Calculated properties

| formula | functional | separation between the metal and substrate slabs [Å] |
|---|---|---|
| interface between Pd(001) and Sr2TiO4(001) (K2NiF4 structure) | r2SCAN+rVV10 | 2.38 |
| interface between Ni(111) and Nb2O5(110) (B-type pentoxide structure) | r2SCAN+rVV10 | 1.73 |